{"formula": "transition state in the aqueous cleavage of the Ge-Si bond of GeH(GeH3)(SiH3)-SiH3 (a cluster model of SiGe) by HF2⁻", "case": "3 further explicit waters, etchant at 1 mol/L, direct path with no adduct; at this point: Si-F forms, Ge-F forms, Ge-Si breaks and H transfer", "xc": "B3LYP-D4/C-PCM", "interatomic distance r(Ge-Si) for the bond to the departing group [Å]": 3.373, "modulus of the imaginary frequency ωi [cm⁻¹]": 495, "forming Ge–F bond distance [Å]": 1.897, "angle between the incoming and leaving groups at the reaction center [degrees]": 160}
{"formula": "the gas-phase reaction Si(nPr)(OMe)3 + HF → SiF(OMe)3 + C3H8", "xc": "transition-state theory on ωB97M(2)//PBE0-D3(BJ)", "remark": "not checked against measurements; the barrier from the reactants' complex may be much higher", "log10(k′/s⁻¹), with k′ the pseudo-first-order rate constant at 100 Pa co-reactant and 200 °C": -13.5, "log10(k′/s⁻¹), with k′ the pseudo-first-order rate constant at 100 Pa co-reactant and 300 °C": -10.7, "log10(k′/s⁻¹), with k′ the pseudo-first-order rate constant at 100 Pa co-reactant and 400 °C": -8.8}
{"formula": "amorphous indium gallium zinc oxide with an atomic ratio of In:Ga:Zn = 4:2:3", "case": "O atom (bonded to 2 In and 1 Zn; 3.26 Å from the defect) at an O vacancy (charge +2; the missing O was bonded to 1 In, 1 Ga and 1 Zn; nearest metals Zn at 2.1 Å, Ga at 2.4 Å, In at 2.5 Å, In at 3.0 Å and Zn at 3.0 Å)", "xc": "HSE06 on r²SCAN geometries", "remark": "such values missed their lab check; a learned potential made the glass", "nuclear quadrupole coupling constant C_Q of ¹⁷O [MHz]": 5.98}
{"formula": "α-alumina", "case": "Ge_Al-V_O associate, most favourable atomic arrangement for each defect charge", "xc": "HSE06", "remark": "the supercell may bias an open shell's anisotropy; not checked against measurements", "algebraically smallest eigenvalue of Pij, the elastic dipole tensor, in the 0 charge state (positive if the crystal expands) [eV]": 6.2, "intermediate eigenvalue of the elastic dipole tensor in charge state 0 (positive for lattice expansion) [eV]": 8.4, "P1 in the 0 charge state (elastic dipole principal values ordered P1 ≥ P2 ≥ P3, positive for dilatation of the crystal) [eV]": 11.3}
{"formula": "B3 aluminum arsenide", "case": "Fe_Al, charge state -1, 4 unpaired electrons, free-carrier scattering neglected, defect concentration 1 × 10²⁰ cm⁻³", "xc": "HSE06 (partly with r²SCAN force constants) + T-matrix and Boltzmann transport", "remark": "the same calculation in r2SCAN missed its lab check on dopants that give free carriers; the defect's scattering is probably a little low; leaves out scattering by the defect's spin or reorientation", "lattice thermal conductivity suppression (1 − κL/κL,0) at room temperature [%]": 53, "additional thermal resistivity at room temperature [m K/kW]": 11}
{"formula": "antipolar orthorhombic Pbca Hf₀.₅Zr₀.₅O₂ with a gadolinium cation fraction of 6.25% and a compensating oxygen-vacancy concentration of 1.56% of O sites", "case": "εxx = εyy = +1% referred to the polar phase's (001) plane, this phase's own lowest-energy orientation, one SQS realization, Hf₁₅Zr₁₅Gd₂O₆₃", "xc": "r²SCAN+rVV10", "V/N_cation [Å3]": 33.97, "mean in-plane stress (tensile positive) [GPa]": 2.9}
{"formula": "clean Ru(0001)", "case": "reaction Ru(PhEt)(Et-chd) → Ru(PhEt)* + Et-chd* (Ru(PhEt)(Et-chd) = (1-ethyl-1,4-cyclohexadiene)(ethylbenzene)ruthenium) at a full inhibitor layer of butylphosphonic acid (bound by BuPO3H2 → PC4H10O3* + ½ H2; 5.7 per nm²), less one molecule per cell,, 1.57 nm² supercell, gas pressure 10 Pa", "xc": "transition-state theory on optB88-vdW//r²SCAN+rVV10", "remark": "not checked against measurements; from a constrained structure, not a true saddle; its electronic state is in doubt; the final products' energy is unknown; the inhibitors move aside, over an unknown barrier; the reference layer relaxed to a lower form; with estimated vibrations", "log10 of the site-normalised net rate (s⁻¹) at 150 °C, parallel reactions not considered": -84.2, "log10 of the site-normalised net rate (s⁻¹) at 250 °C, parallel reactions not considered": -68.2, "log10 of the site-normalised net rate (s⁻¹) at 350 °C, parallel reactions not considered": -57.2}
{"formula": "am-Ga₂O₃", "case": "Ga atom (neighbours O at 1.82, 1.84, 1.88 and 1.88 Å; nearest metal Ga at 3.11 Å; 4.18 Å from the defect) at an O vacancy (charge +1; the missing O was bonded to 3 Ga; nearest metals Ga at 1.7 Å, Ga at 2.5 Å, Ga at 2.6 Å, Ga at 3.6 Å and Ga at 3.6 Å)", "xc": "LAK on r²SCAN geometries", "remark": "not checked against measurements; a learned potential made the glass; the isotropic part lacks core polarization; this form is never the stable one in HSE06", "isotropic hyperfine coupling a_iso of gallium-69 [MHz]": 75.5, "principal value of A(⁶⁹Ga) with the smallest magnitude [MHz]": 72.6, "gallium-69 principal hyperfine parameter A of intermediate magnitude [MHz]": 72.9, "⁶⁹Ga hyperfine coupling Azz (largest-magnitude principal value) [MHz]": 81.1}
{"formula": "gas-phase reaction SiH3Cl + NH3 → SiH3(NH2) + HCl", "xc": "transition-state theory on PBE0-D3(BJ)", "remark": "not checked against measurements; the barrier from the reactants' complex may be much higher", "log10(k′/s⁻¹), with k′ the pseudo-first-order rate constant at 100 Pa co-reactant and 200 °C": -2.8, "log10(k′/s⁻¹), with k′ the pseudo-first-order rate constant at 100 Pa co-reactant and 300 °C": -1.8, "log10(k′/s⁻¹), with k′ the pseudo-first-order rate constant at 100 Pa co-reactant and 400 °C": -1.1}
{"formula": "CoSi₂(111) (bare, Si-Co-Si termination)", "case": "C atom (bonded to 3 H and N; one of 6 alike) of intact adsorbed HfCp(NMe2)3, adsorbate coverage of 0.91 per nm²", "xc": "RPBE ΔSCF on r²SCAN+rVV10 geometries", "remark": "not checked against measurements", "C 1s core-level shift relative to C bonded to 3 H and N in gas-phase HfCp(NMe2)3, with the work function of the adsorbate-free surface added [eV]": 0.00}
{"formula": "clean Mo(110)", "case": "reaction MoCl5 → MoCl4* + Cl* at a full inhibitor layer of trimethoxy(phenyl)silane (bound by SiPh(OMe)3 → SiC9H13O3* + ½ H2; 1.3 per nm²), 1.54 nm² supercell, gas pressure 10 Pa", "xc": "transition-state theory on rev-vdW-DF2//r²SCAN+rVV10", "remark": "not checked against measurements; an upper limit; with estimated vibrations", "log10 of the probability of reaction per gas-surface collision at 400 °C": 0.0}
{"formula": "amorphous SiO_x network with stoichiometry x = 1.5 (represented by Si₄₄O₆₆)", "case": "reaction Si-Si + NH3 → Si-NH2 + H-Si of one molecule with one Si-Si bond, for cleavage of one 2.42 Å bond chosen for its low TS energy, with attack on Si bound to 2 O and 2 Si, the leaving-group Si joined to 2 O and 2 Si at 102°, 111° and 117° to the cleaved bond", "xc": "r²SCAN+rVV10", "remark": "this method missed its lab check on reaction energies; the glass is a bond-switching model", "energy of reaction from the separated gas molecule and glass, negative when energetically favored [eV]": -1.26}
{"formula": "isolated neutral Xe–Hf atom pair", "case": "lowest-energy electronic solution found, vs. two non-interacting atoms", "xc": "scalar-relativistic MP2", "remark": "not checked against measurements", "pair potential V(r) at r = 0.4 Å [eV]": 8388.9, "pair potential V(r) at r = 0.45 Å [eV]": 5785.4, "pair potential V(r) at r = 0.8 Å [eV]": 764.7, "pair potential V(r) at r = 0.9 Å [eV]": 476.6, "pair potential V(r) at r = 1 Å [eV]": 309.3, "pair potential V(r) at r = 1.1 Å [eV]": 205.3}
{"formula": "Ta₃N₅ in non-crystalline form", "case": "reaction Ta-N + H2O → Ta-OH + H-N of one molecule with one Ta-N bond, breaking one 1.93 Å bond picked so that both TS and product lie low in energy, where the target Ta has 6 bonds to N and the outgoing N has 2 to Ta meeting at 145°", "xc": "PBE0-D3(BJ) on r²SCAN+rVV10 geometries", "remark": "the same calculation in r2SCAN+rVV10 missed its lab check on reaction energies; a learned potential made the glass; other bonds change too; the search is unsure in glasses with a metal; the attacked bond doesn't fully break", "energy of reaction from the separated gas molecule and glass, negative when energetically favored [eV]": -1.50}
{"formula": "clean (010) face of orthorhombic NiSi (Pnma, shortest axis b)", "case": "C atom (bonded to 3 H and C; one of 4 alike) of intact adsorbed SiH3(NiPr2), adsorbate coverage of 0.89 per nm²", "xc": "r²SCAN ΔSCF on r²SCAN+rVV10 geometries", "remark": "not checked against measurements; the thin slab distorts; the surface is metastable, as it has a lower form", "ΔBE(C 1s) vs. C bonded to 3 H and C in SiH₃(NiPr₂)(g) after adding Φ of the adsorbate-free surface [eV]": -0.82, "C 1s BE shift due to initial-state effects (reference: C attached to 3 H and one other C in an isolated SiH₃(NiPr₂) molecule, after addition of the work function of the surface without adsorbate) [eV]": 1.46, "core-hole relaxation part of the work-function-corrected ΔEB(C 1s) w.r.t. C attached to 3 H and C in gas-phase SiH₃(NiPr₂) (adsorbate-free surface's φ added) [eV]": -2.28}
{"formula": "Mn substituting for Al at the Σ5 (310)[001] symmetric tilt grain boundary in CsCl-type RhAl", "case": "most stable site, one solute atom per 0.84 nm²", "xc": "r2SCAN", "shortest Mn-Rh distance from the solute [Å]": 2.74, "shortest Mn-Al distance from the solute [Å]": 2.97, "Hirshfeld magnetic moment of the manganese solute [μB]": 4.11, "Voronoi cell volume of the Mn solute [Å3]": 16.1}